First-principles data

DFT-PBEsol predicts that the (110) surface of rock-salt TaC (space group Fm3̄m) (7.9 Å thick film) (remark: doubtful: it includes the strain energy of another functional's geometry) has a surface energy of 3.67 J m-2. Measurements on TaC (phase not stated) find a mean surface energy of 1.29 J/m² (1373 K). PBE+D3(BJ) predicts that the (11-20) surface of CuPt-ordered GaAlAs2 (space group R3m) (10.0 Å film) has an electron affinity χ of 4.37 eV.